Computed values

B32 LiIn was studied in PET-OMAD-S (machine-learned potential) (remark: without LO-TO splitting), where its maximum zone-center phonon frequency (no LO-TO splitting) equals 279 cm⁻¹. Within PBE+D3(BJ), B3 AlSb ((111)-plane biaxial strain: +2.4%, cell clamped out of plane) is found to have a direction-averaged hole mass mh (harmonic mean) of 0.160 m_0, an E(ε) − E(0) of 13.70 meV/atom and a mean in-plane stress (negative in compression) of 2.910 GPa. Measurements on unstrained AlSb (F-43m) find a hole mass of 0.39 m_e. Within WC, NaLaSn2S6 (P4/mmm, No. 123) is found to have an E_form of -0.87 eV atom⁻¹. InSbAl2N4 (Pm, No. 6) was studied in PET-MAD-S 1.6 (machine-learned potential), where its bulk modulus B equals 138 GPa. Within HSE06@PBE, SnGeSi2O8 (C2, No. 5) is found to have a calculated bandgap energy of 5.16 eV. Li2IrS3 (C2/m, No. 12) was studied in DFT (PBE) (remark: doubtful: it relaxed to a cell whose proportions differ from the given one's by over 8%), where its average volume per atom equals 22.3 Å³ per atom. Within DFT (PBEsol), a 2D slab of Y2Sb4Te9 is found to have a conduction band minimum below the vacuum level of 4.18 eV. Ge4SSeTe2 (Pm, No. 6) was studied in r²SCAN+rVV10, where its d_min(Te–first shell) equals 2.725 Å and its first-shell Te bond distance (max.) equals 2.757 Å. Within PBEsol+U, CoO (I-4m2, No. 119) (+1.2% shear, axes [110] and [001]) is found to have a largest atomic spin magnetic moment of 2.548 μB. As measured, unstrained CoO (NaCl type, Fm-3m) has an ordered moment of 3.8 μB (for Co, extrapolated to 0 K). Within DFT-LDA, LiPbAlBi2 (Pmmm, No. 47) (+2.4% biaxial strain parallel to (001)) is found to have an average volume per atom of 30.5 Å³ per atom. Within DFT (PBEsol), Al4AsP3 (P-43m, No. 215) is found to have a bulk modulus B of 83 GPa. Within AM05, monoclinic HfO2 (remark: doubtful: it includes the strain energy of another functional's geometry) is found to have an E_form of -3.47 eV atom⁻¹. Measurements on it find a formation enthalpy of -1144.7 kJ/mol (monoclinic, 298 K).